When Pb replacing Zr (17-fold site) in hexagonal Zr5Ga3O (P6_3/mcm) (1 out of 20) is calculated with SOGGA (remark: doubtful: it includes the strain energy of another functional's geometry), the substitution energy is 2.20 eV. When Ba replacing Sr (site 2 of 4) in triclinic ordered Sr0.7Ca0.3 (P-1) (1 out of 21) is calculated with SevenNet-l3i5 (machine-learned potential), the substitution energy is -0.02 eV. We ran DFT (PBEsol) on Cd substituting for Ga (5-fold site) in BaPtGa3 (C2/c) (1 in 18) and found that its substitution energy is 0.70 eV. We ran r2SCAN meta-GGA on Hf replacing Nb (site 1 of 2) in monoclinic Nb6C5 (C2/m) (1 out of 18) and found that its substitution energy is -0.84 eV. When Ta replacing Y in orthorhombic YNiGe (Pnma) (1 out of 8) is calculated with AM05 (remark: doubtful: it includes the strain energy of another functional's geometry), the substitution energy is 1.75 eV. We ran r²SCAN+rVV10 on Co replacing Mg in ilmenite-type MgGeO3 (1 out of 8) and found that its substitution energy is 3.96 eV. When O replacing S (site 2 of 6) in monoclinic ScAs3S6 (P2_1/m) (1 out of 24) is calculated with BEEF-vdW (remark: doubtful: it includes the strain energy of another functional's geometry), the substitution energy is -1.19 eV. When Cl replacing O (5-fold site) in monoclinic Sr2ZnTeO6 (C2/m) (1 out of 24) is calculated with r2SCAN meta-GGA, the substitution energy is 3.40 eV. When Si replacing C in hexagonal Ti6CSb2 (P-62m) (1 out of 6) is calculated with DFT-LDA (remark: doubtful: it includes the strain energy of another functional's geometry), the substitution energy is -1.02 eV. We ran DFT (PBEsol) on Ga replacing In in monoclinic Ti5In2 (C2/m) (1 out of 8) and found that its substitution energy is -0.57 eV. We ran r²SCAN+rVV10 on Fe replacing Ta in trigonal TaSi2 (P3_212) (1 out of 9) and found that its substitution energy is 2.33 eV. When Si substituting for C (6-fold site) in Al8C3N4 (R-3m) (1 in 9) is calculated with PET-MAD-S 1.6 (machine-learned potential), the substitution energy is 3.33 eV.